Simulation summary

HSE06-D3(BJ)//r²SCAN+rVV10 gives the reaction H* + H* → H2(g) (recombinative desorption; both atoms leave one Si atom) with both atoms from the first of two neighbouring top atoms that aren't dimerised (SiH-H and SiH-H) on strained Si(001)-2x1:H (−1.5% in-plane, negative for compression) (2.29 nm² cell) (remark: r2SCAN+rVV10 missed its lab check on barriers; a higher saddle may lie on the way) an activation barrier of 1.83 eV and a reverse barrier (from the adsorbed products) of 0.00 eV. rev-vdW-DF2//r²SCAN+rVV10 predicts that the reaction 1/2 O2(g) → O(surface) on O/Ag(100) with 3.0 O atoms nm⁻² adsorbed on the originally clean surface (1.33 nm² cell) (remark: r2SCAN+rVV10 missed its lab check) has a mean reaction energy (from zero up to this coverage) of -0.82 eV and a mean reaction energy (from 0.8 per nm² up to this coverage) of -0.83 eV. HSE06 (partly with r²SCAN force constants) + T-matrix predicts that substitutional tin on the carbon site in 4H-SiC (space group P6_3mc) (4H polytype, hexagonal (h) C site, neutral) (remark: not checked against measurements; from a small supercell, whose images affect the defect strongly) has a lowest resonant phonon-scattering frequency (sharp or broad, from the scattering phase shifts) of 4.0 THz. RPBE on rescaled PBEsol geometries predicts that the close-packed B-type step (triangular microfacet) on the (111) surface of Co (space group Fm-3m) (unreconstructed, one layer high, from the vicinal (221) surface with terraces 7.1 Å wide) (remark: such dipoles came out smaller than the few measured ones) has a step dipole moment per period (positive if it lowers the work function) of 0.201 D. optB86b-vdW on r²SCAN geometries gives vacancy-assisted yttrium migration in RuSi (space group Pm-3m) (on Si's site, paired with a vacancy of Si) (remark: the same calculation in r2SCAN missed its lab check) an activation energy of diffusion at a fixed vacancy concentration of 2.39 eV. r²SCAN-D4//ωB97X-D3(BJ) gives the gas-phase ligand exchange Ru(acac)3 + BH3 → RuH(acac)2 + BH2OC(CH3)(CHC(CH3)(O)) (acac: acetylacetonate) (remark: not checked against measurements) a reaction enthalpy at 298 K of -66.7 kJ/mol. RPBE on r²SCAN geometries gives substitutional chromium on the nickel site in NiSi (space group Pnma) a magnetic moment of Cr of 1.13 μB. RPBE + Boltzmann transport gives TaIr (space group Pmma) (remark: the same calculation in r2SCAN missed its lab check; the phonons aren't converged; the lattice has imaginary phonons at 295 K in one or more functionals; the mean free path is too short for Boltzmann transport to be reliable) a phonon-limited resistivity at 673 K (along a) of 134 μΩ cm, a phonon-limited resistivity at 673 K (along b) of 72.0 μΩ cm, a phonon-limited resistivity at 673 K (along c) of 77.4 μΩ cm and a phonon-limited resistivity at 673 K (averaged over directions) of 87.4 μΩ cm. rev-vdW-DF2 predicts that the reaction SiCl4* → SiCl3* + Cl* on Ni-terminated δ-Ni2Si(100) (axes b < a < c) precovered with 5.7 Cl per nm² (1.05 nm² cell) (remark: DFT didn't follow the whole path) has a Si-Cl distance in the transition state (breaking bond) of 2.14 Å, a magnitude of the transition state's imaginary frequency (rigid slab) of 92 cm-1, a net Bader charge on the adsorbate in the transition state of -0.04 e and a zero-point correction to the forward barrier of -0.01 eV. r²SCAN+rVV10 gives a free-standing (111) film of 6 cation layers cut from polar orthorhombic (Pca21) ZrO2 (polar axis c, with 1 × (OH⁻ added on the positive face and H⁺ added on the negative face), doped with 1 Si for Zr per 46 Å² cell, dopants in the middle layers) (remark: not checked against measurements; sensitive to the arrangement of H; the k-mesh can miss a band edge) an ionisation energy (polarization's positive face) of 6.54 eV, an ionisation energy (polarization's negative face) of 5.78 eV, an electron affinity (polarization's positive face) of 2.64 eV, an electron affinity (polarization's negative face) of 1.87 eV and a theoretical band gap (counting any surface states) of 3.91 eV. PBE0-D3(BJ)//ωB97X-D3(BJ) predicts that a reaction intermediate of RuH2(PF3)3 + SiH4 → RuH3(SiH3)(PF3)3 (oxidative addition, gas phase) (singlet, with both the old and the new bonds) (remark: not checked against measurements) has an enthalpy at 298 K relative to the separated reactants of -128.8 kJ/mol. DFT-r2SCAN gives a freestanding 3.66 nm thick membrane with (001) surface orientation, made of Al3Zr (space group I4/mmm) (D023 structure, 25 atomic layers, both faces Al-terminated and cut 2.14 Å above the next Al/Zr layer, 300 K, current along [110]) (remark: not checked against measurements) a ballistic conductance per width (Fermi level shifted by -0.2 eV) of 19.0 G₀/nm, a ballistic conductance per width (Fermi level shifted by -0.1 eV) of 19.6 G₀/nm, a ballistic conductance per width (Fermi level shifted by +0.1 eV) of 21.1 G₀/nm and a ballistic conductance per width (Fermi level shifted by +0.2 eV) of 22.3 G₀/nm. r²SCAN+rVV10//rev-vdW-DF2 predicts that the reaction Sc(Me-amd)Cp2* → Sc(Me-amd)(Cp)* + (Cp)* on Al/Sc-terminated Al3Sc(111) precovered with 6.9 H per nm² (2.03 nm² cell, Me-amd: N,N'-dimethylacetamidinate) (remark: the same calculation in rev-vdW-DF2 missed its lab check on clean surfaces' barriers; the search may have missed a lower arrangement of the layer; the barrier may be far too high, as the top wasn't joined to the reactant; any barrier to entering the layer is left out; no saddle, as the path falls straight to the products) has an energy of the proposed path's top relative to the gas-phase reactant of -0.15 eV. HISS predicts that H_i near the a-Al2O3/a-SiO2 interface (4.3 Å into the amorphous SiO2 from interface 2, bonded to 1 O at charge +1, bonded to 1 Si at charge -1) (remark: one site in one model; a metastable level in HSE06; its rebonding leaves an atom further out short of a bond; the H stays a proton, with its electrons on the stack's own atoms; its depth differs with its charge; the same calculation in HSE06 missed its lab check) has a transition level above valence band of amorphous Al2O3 (+1/0) of 5.43 eV. r²SCAN ΔSCF on r²SCAN+rVV10 geometries predicts that a Cl atom (bonded to W, and to 2 Rh of the surface; Cl-W 2.89 Å, Cl-surface Rh 2.43 to 2.45 Å) of intact adsorbed WOCl4 on bare Rh(111) slab (coverage 1.01 per nm²) (remark: its lab check passed, but had no case like this; partly dissociated, with a bond stretched by over 18%; at best metastable, as a reacted form is lower) has a core-level Cl 2p3/2 binding energy (from the Fermi level, calibrated to one measured line) of 198.36 eV. HSE06 at r²SCAN's lattice predicts that the boron-vacancy pair (B(Ge)–Va(Si)) in zincblende SiGe (an ordered alloy, charge -1, C3v symmetry, local vibrational mode: the 3rd highest of 3, 2-fold degenerate, in a phonon gap) (remark: its lab check passed, but had no case like this; the ground state's spin is unsure; another spin is lower in r2SCAN) has a harmonic wavenumber (64-site cell, one k-point) of 275 cm-1. DFT-HSE06 gives a •In≡As2O dangling bond with an added H, near the Al2O3/InAs(001) interface with In termination (0.5 Å into the InAs from interface 2, the lower cation-terminated (001) face of InAs against Al2O3) (remark: one site in one model; a nearby site is lower; a lower state of another sort isn't counted; a lower structure may be missing; not checked against measurements) a binding energy (positive if bound) relative to interstitial H 7.0 Å into the InAs (Fermi level at the VBM of InAs) of -0.38 eV, a binding energy (positive if bound) relative to interstitial H 7.0 Å into the InAs (Fermi level at mid-gap of InAs) of -0.14 eV and a binding energy (positive if bound) relative to interstitial H 7.0 Å into the InAs (Fermi level at the CBM of InAs) of 0.11 eV. DFT-HSE06 predicts that interstitial H near the HfO2/InP(001) interface, the InP being In-terminated (0.5 Å into the amorphous HfO2 from interface 2, the lower cation-terminated (001) face of InP against HfO2, bonded to 1 H at charge +1, bonded to 1 Hf + 1 In at charge -1) (remark: one site in one model; the defect moves or rebonds away from this site; a charge may be bound only by the small cell; this method missed its lab check) has an isotropic In-115 hyperfine coupling of the atom with the most spin (charge state 0) of 3968.0 MHz. rev-vdW-DF2 predicts that the transition state for phosphorus diffusion into stepped iridium(211) (1.4 P atoms/nm², between its most stable site on the surface and that up to 2.15 Å deep) (remark: the saddle leads to a state with a displaced host atom) has a vibrational frequency of P in the fixed host (lower of two modes across the path) of 286 cm⁻¹ and a vibrational frequency of P in the fixed host (higher of two modes across the path) of 432 cm⁻¹. r²SCAN molecular dynamics predicts that a recoiling N atom in BN (hexagonal BN structure, bonded to 3 B, 192-atom cell at 0 K, at r2SCAN+rVV10's lattice, kicked along [1 -0.55 -0.45 -0.43], 45° from pointing at a bonded neighbour, on a line that passes 0.6 Å from the N atom 5.0 Å ahead, one trajectory after a recoil of 24.8 eV) has a distance of the struck atom from its site (at 2.43 fs) of 0.44 Å, a distance of the struck atom from its site (at 3.67 fs) of 0.64 Å, a distance of the struck atom from its site (at 5.65 fs) of 0.93 Å, a distance of the struck atom from its site (at 7.88 fs) of 1.22 Å, a distance of the struck atom from its site (at 12.05 fs) of 1.69 Å and a distance of the struck atom from its site (at 17.11 fs) of 2.14 Å. PBEsol on rescaled r²SCAN geometries predicts that mode I cleavage on (10-11) in AlN (space group P6_3mc) (wurtzite structure, cut between atomic planes 0.39 Å apart, with Al outermost on both sides) (remark: not checked against measurements) has a peak traction (in rigid separation, estimated at r2SCAN's peak opening) of 52.9 GPa. r²SCAN+rVV10 predicts that sphalerite-type AlN with Sr and Hf occupying 12.5% and 12.5% of the cation sublattice, respectively (stress-free, one quasi-random Al36Sr6Hf6N48 cell) has an effective coordination number of Al of 3.9, a mean bond length of Al of 1.915 Å, an effective coordination number of Hf of 3.9, a mean bond length of Hf of 2.044 Å, an effective coordination number of Sr of 4.0 and a mean bond length of Sr of 2.385 Å. HSE06 ΔSCF on r²SCAN geometries predicts that an O atom (neighbours Ga at 1.78 Å (which has 4 O), Ga at 1.83 Å (6 O); 3.28 Å from the defect) at an O vacancy holding one H (charge +1; as H on metal; the missing O was bonded to 3 Ga; nearest metals Ga at 1.6 Å, Ga at 1.9 Å, Ga at 3.0 Å, Ga at 3.2 Å and Ga at 3.6 Å) in amorphous gallium zinc oxide with an atomic Ga:Zn ratio of 5:1 (remark: not checked against measurements; a learned potential made the glass; includes a lasting rearrangement of the glass; without the cell's charged background, about 0.2 eV higher per unit of positive charge) has a core-level O 1s binding-energy shift (relative to its element's mean in the defect-free film) of -1.29 eV. rev-vdW-DF2//r²SCAN+rVV10 predicts that the reaction O-H* + O-GeI3* → (O)2GeI2* + HI (later ligand exchange; following O-H* + GeI4 → O-GeI3* + HI; the grafted Ge is bonded to one O of the surface) on amorphous SiO2 surface bearing 4.1 OH groups per nm² (1.45 nm² cell) (remark: r2SCAN+rVV10 missed its lab check on barriers; one patch of a glass that a learned potential made) has an activation barrier of 1.45 eV and a reverse barrier (from the adsorbed products) of 0.67 eV.